r2SCAN on HSE06 geometries predicts that Cd on Ga's site next to F on N's site in wurtzite GaN (space group P63mc) (charge 0, spin 1/2, about C1 symmetry, nucleus: N with 4 Ga at 1.93 to 1.95 Å, 1.94 Å from the atom with the most spin, the lower in isotropic coupling's size of 2 such) (remark: this charge is never the stable one) has a ¹⁴N nuclear quadrupole coupling constant of -0.22 MHz and an atomic spin population (Voronoi partitioning) of 0.070 electrons.